Crystal  Symmetry  Case  Theory  Result
hexagonal Sb$_2$Te  -  under uniaxial strain of +1.6% in the [1-100] direction, other dimensions fixed  r²SCAN+D3(BJ)  electronic density of states near the Fermi level (within about 0.2 eV) 0.066 states/eV per atom; strain-induced change in total energy 2.069 meV/atom; applied uniaxial stress (σ > 0 for tension) 1.322 GPa
tetragonal TaRhPtZn  I-4m2, #119  -  PET-OMat-S (machine-learned potential)  heat of formation -0.60 eV per atom
tetragonal HfNiCu  I4mm, #107  -  MACE-MPA-0 (machine-learned potential)  C$_{44}$ 67.60 GPa; Poisson's ratio (Voigt–Reuss–Hill average) 0.293; speed of sound (longitudinal, polycrystalline) 4.598 km/s; transverse sound velocity v$_t$ of the polycrystalline aggregate 2.489 km/s; Θ$_D$ (elastic) 336.1 K
alpha′-Ag3In  Pm-3m  +1% uniaxial strain along [111]  HISS  electronic density of states near the Fermi level (within about 0.2 eV) 0.234 states/eV per atom; Fermi-surface average of v$_F$ 14.87 10⁵ m/s